crystal & symmetry & case & theory & mean Fermi velocity [×10⁵ m/s] \\
\hline
MnP-type zirconium monotelluride & Pnma, No. 62 & structure optimized with r2SCAN, axes chosen so that a > c > b & r2SCAN + spin-orbit coupling & 3.32 \\
Ca1 Pd1 Sn1 & Pnma, No. 62 & geometry optimized at the r²SCAN level, axis convention b < a < c & r2SCAN meta-GGA & 6.21 \\
Al4 C6 Zr3 & R-3m, No. 166 & after r2SCAN structural relaxation & LAK & 5.09 \\
B2 RhGa & - & after r2SCAN structural relaxation & r2SCAN + spin-orbit coupling & 8.08 \\